{"formula": "Pd4Au3", "case": "(001) film, about 10 Å thick ({110} on the underlying cubic axes), with Ag for the outermost Pd", "xc": "HSE06 hybrid DFT", "mean density of states in a window of roughly ±0.2 eV centred on EF [states/eV per atom]": 0.284}